Computed values

formula & symmetry & theory & calculated lowest direct bandgap [eV] & calculated band gap with SOC [eV] \\
\hline
TaCoLaBaO₆ & Cm & HSE06 hybrid DFT & 4.19 & 4.00 \\